Calculated properties

When an In atom (bonded to 5 O; 3.03 Å from the defect) at an O vacancy holding one H (charge -1; as H on metal; the missing O was bonded to 1 In, 1 Ga and 2 Zn; nearest metals Zn at 1.8 Å, In at 2.0 Å, Ga at 2.2 Å, Zn at 2.3 Å and In at 3.4 Å) in InGaZnO4 quenched into the amorphous state at 270 K ps⁻¹ is calculated with DFT-r2SCAN (remark: not checked against measurements; a learned potential made the glass; it may ionize in a larger cell; metals trap two of the electrons, and in HSE06 such forms are almost never as stable as charge +1; includes a lasting rearrangement of the glass; without the cell's charged background, about 0.2 eV higher per unit of positive charge; with the core hole its sign may differ), the initial-state In 1s core-level shift (CLS) from the mean In binding energy in the defect-free film is 0.16 eV and the initial-state contribution to the In 1s binding energy shift, referenced to the same atom with no defect present is -0.17 eV.
We ran DFT-r2SCAN on an In atom (bonded to 6 O; 3.84 Å from the defect) at an O vacancy holding one H (charge +1; as H on metal; the missing O was bonded to 3 In and 1 Ga; nearest metals Ga at 1.9 Å, In at 2.2 Å, In at 2.4 Å, In at 2.5 Å and Ga at 3.4 Å) in a-InGaZnO (In:Ga:Zn = 2:1:2) (remark: not checked against measurements; a learned potential made the glass; without the cell's charged background, about 0.2 eV higher per unit of positive charge; with the core hole its sign may differ) and found that its initial-state In 1s core-level shift (CLS) from the mean In binding energy in the defect-free film is 0.20 eV and its initial-state contribution to the In 1s binding energy shift, referenced to the same atom with no defect present is 0.13 eV.